WC predicts that Ba2SeH2 in I4/mmm, tetragonal (remark: doubtful) has a hole eff. mass (directional harmonic avg.) of 1.947 m0.
DFT-LDA gives ordered In0.6Sc0.4N in C2/m, monoclinic a hole eff. mass (directional harmonic avg.) of 0.446 m0.
r²SCAN predicts that Na2H4InO4Cl in P4/nmm, tetragonal (remark: doubtful) has a hole eff. mass (directional harmonic avg.) of 6.064 m0.
GGA-PBEsol predicts that MgZn2F6 in P-31m, trigonal has a hole eff. mass (directional harmonic avg.) of 2.147 m0.
r²SCAN gives SrMg2Te3 in P-3m1, trigonal a hole eff. mass (directional harmonic avg.) of 0.339 m0.
GGA-PBEsol predicts that CsO2Cl in Cmcm, orthorhombic (biaxial ε_∥ = -1.5%, (100) plane) has a hole eff. mass (directional harmonic avg.) of 1.964 m0, a strain energy of 0.749 meV per atom and a mean in-plane stress σ_∥ (positive = tensile) of -0.249 GPa.
r²SCAN predicts that BaSe2Mo2O11 in Cmc21, orthorhombic (biaxial ε_∥ = +1.5%, (010) plane) (remark: doubtful) has a hole eff. mass (directional harmonic avg.) of 3.876 m0.
SCAN+rVV10 gives GdSH in P-6m2, hexagonal a hole eff. mass (directional harmonic avg.) of 0.186 m0 and a largest on-site spin moment of 6.861 μB.
vdW-DF-cx predicts that ordered Mg0.5Hg0.5SnO3 in R3, rhombohedral has a hole eff. mass (directional harmonic avg.) of 2.159 m0.
PBEsol+D3(BJ) predicts that C4H4N8 in P21/c, monoclinic (at p = 6 GPa) (remark: doubtful) has a hole eff. mass (directional harmonic avg.) of 2.033 m0.
r²SCAN gives ordered Be2ZnSe2.5Te0.5 in P3m1, trigonal a hole eff. mass (directional harmonic avg.) of 0.383 m0.
GGA-PBEsol predicts that NaLaIn2I6 in R3, rhombohedral has a hole eff. mass (directional harmonic avg.) of 1.097 m0.
DFT-LDA predicts that ordered Na0.5Li0.5GeCl3 in R3, rhombohedral has a hole eff. mass (directional harmonic avg.) of 0.862 m0.
GGA-PBEsol gives La4PdO7 in C2/m, monoclinic ([100] axis strained uniaxially by -4.5%) (remark: doubtful: the gap is so narrow that the bands may be inverted) a hole eff. mass (directional harmonic avg.) of 1.978 m0.
GGA-PBEsol predicts that CdInGaGeN4 in I-4, tetragonal has a hole eff. mass (directional harmonic avg.) of 0.205 m0.
r²SCAN gives Sn2TiO4 in P42/mbc, tetragonal (+3% uniaxial deformation along [110], cell otherwise fixed) a hole eff. mass (directional harmonic avg.) of 0.934 m0, a strain energy of 4.802 meV per atom and an applied uniaxial stress (σ > 0 for tension) of 3.607 GPa.
DFT-LDA predicts that wolframite-type magnesium wolframate (biaxial ε_∥ = +1%, (001) plane) (remark: doubtful) has a hole eff. mass (directional harmonic avg.) of 3.671 m0.
DFT-LDA predicts that HfMo2S8 in P-3m1, trigonal has a hole eff. mass (directional harmonic avg.) of 0.663 m0.
WC gives Li2HgGeS2Se2 in Fmm2, orthorhombic (biaxial ε_∥ = -2%, (001) plane) (remark: doubtful) a hole eff. mass (directional harmonic avg.) of 0.942 m0.
GGA-PBEsol gives PbTa2O6 in P4/mmm (remark: doubtful) a hole eff. mass (directional harmonic avg.) of 1.210 m0.
DFT-LDA gives ordered CdSiSb1.5P0.5 in C2, monoclinic a hole eff. mass (directional harmonic avg.) of 0.087 m0.
N12 gives Ca8Te3SeH8 in C2/m, monoclinic (remark: doubtful) a hole eff. mass (directional harmonic avg.) of 0.534 m0.
r²SCAN gives SrCu2O2 in I41/amd, tetragonal (biaxial ε_∥ = +3%, (100) plane) a hole eff. mass (directional harmonic avg.) of 0.806 m0, a strain energy of 12.75 meV per atom and a mean in-plane stress σ_∥ (positive = tensile) of 4.531 GPa.
r²SCAN gives SbAs3Te6 in P21/m, monoclinic a hole eff. mass (directional harmonic avg.) of 0.340 m0.
PBEsol+D3 predicts that wurtz-kesterite Ag2ZnSiS4 ([001] axis strained uniaxially by +1.5%) has a hole eff. mass (directional harmonic avg.) of 0.922 m0.
r2SCAN+rVV10 gives Mg2LaTaO6 in R-3 (+3% uniaxial strain along [11-20]) (remark: doubtful) a hole eff. mass (directional harmonic avg.) of 2.594 m0.
GLLB-SC gives In4Ga2Se5S in P3m1, trigonal (at p = 8 GPa) a hole eff. mass (directional harmonic avg.) of 0.288 m0.
mBJ gives ordered AlP0.625As0.375 in Amm2, orthorhombic a hole eff. mass (directional harmonic avg.) of 0.410 m0.
r²SCAN predicts that Cs2KYBr6 in Fm-3m, cubic (biaxial ε_∥ = +1.2%, (001) plane) (remark: doubtful) has a hole eff. mass (directional harmonic avg.) of 1.865 m0.
GGA-PBEsol gives Al2Ti2O7 in C2/c (+1.5% uniaxial strain along [001]) a hole eff. mass (directional harmonic avg.) of 2.345 m0, a strain energy of 0.902 meV per atom and an applied uniaxial stress (σ > 0 for tension) of 1.505 GPa.
rVV10 predicts that C16H8N2 in P-1, triclinic (at p = 4 GPa) has a hole eff. mass (directional harmonic avg.) of 1.735 m0.
r²SCAN predicts that ScInPbI6 in P312, trigonal has a hole eff. mass (directional harmonic avg.) of 1.353 m0, a Voigt–Reuss–Hill shear modulus of 4.80 GPa, a Young's modulus E in the Hill approximation of 12.90 GPa, a stiffness matrix element C11 of 24.72 GPa and a stiffness matrix element C12 of 15.39 GPa.